Computed values

Calculations on ZnTeSeO₅ [Cc, No. 9] with r²SCAN+rVV10 yield a heat of formation of -1.15 eV/atom.